## BaPb2As2O8 (P1), +2% biaxial strain parallel to (010), zero out-of-plane strain
GLLB-SC results
hole conductivity effective mass (directional harmonic mean): 1.877 m_e

## Sc2YN3 (C2/m)
PW91 results
remark: doubtful: the gap is so narrow that the bands may be crossed or inverted
calculated minimum vertical band gap: 0.585 eV

## kyanite (Al2SiO5), pressure: 3 GPa
PBEsol+D3 results
electron band mass: 0.41 m_e

## zinc chloride, two-dimensional (2D) nanosheet
HSE06@PBE results
E_vac − E_CBM: 3.02 eV

## HfN (Fm-3m), on the lattice of NbN
GGA-PBEsol results
mean nearest-neighbor separation: 2.189 Å
mean distance d_avg of the 6 nearest atoms from the Hf site: 2.189 Å

## GaAlN2 (P3m1), (11-20) plane strained biaxially by -2.4%
GGA-PBE results
static dielectric constant: 9.4

## B12PbSn (P4/mmm), pressure: 12 GPa
GLLB-SC results
remark: doubtful
hole conductivity effective mass (directional harmonic mean): 0.389 m_e

## Ni3ISn2N (R3m)
MACE-MPA-0 (machine-learned potential) results
average volume per atom: 17.4 Å^3/atom

## MnFe3 (R-3m)
PET-OMat-S (machine-learned potential) results
VRH shear modulus G: 81.71 GPa
Hill-averaged Young's modulus: 211.3 GPa
elastic constant C11: 300.9 GPa
elastic constant C12: 114.6 GPa
elastic constant C13: 98.25 GPa
elastic constant C33: 306.9 GPa

## Al3InP4 (P-43m), -1% uniaxial strain parallel to [001]
PET-OMAD-S (machine-learned potential) results
strain energy per atom: 0.420 meV atom⁻¹
longitudinal stress in uniaxial tension (+) or compression (−): -0.636 GPa

## Ga2SeS, sheet, -1% biaxial strain in its plane
r²SCAN results
remark: doubtful
VBM depth below vacuum: 6.29 eV

## SrAl2Ge2 (P-3m1), using the SrAl2Si2 cell parameters
r²SCAN results
calculated Eg: 0.00 eV

## Na3As-type sodium antimonide, (0001) plane strained biaxially by -0.75%
WC results
electron band mass: 0.07 m_e

## Sr2ZrHfO6 (Amm2)
SevenNet-l3i5 (machine-learned potential) results
formation energy: -3.28 eV per atom

## CsK2ScV2O8 (P-3m1), -1% uniaxial strain along [11-20]
GGA-PBE results
strain energy per atom: 0.627 meV atom⁻¹
longitudinal stress in uniaxial tension (+) or compression (−): -1.071 GPa

## manganese disulfide (Pa-3)
GGA-PBEsol results
average volume per atom: 13.4 Å^3/atom